Calculated properties

Crystal & Space group & Case & Functional & Average DOS within approximately ±0.2 eV of the Fermi level [states/eV per atom] & Mean carrier speed at the Fermi energy [10⁵ m/s] & Elastic strain energy [meV per atom] & avg. in-plane stress (+ = tension) [GPa] \\
\hline
HfZrN2 & P4/mmm & +0.8% biaxial strain in the (001) plane & r2SCAN & 0.309 & 10.15 & 2.669 & 4.792 \\